First-principles data

GaB4As3PSb [P1, triclinic], under uniaxial strain of -0.8% in the [100] direction
functional: B1WC
computed smallest direct gap: 2.567 eV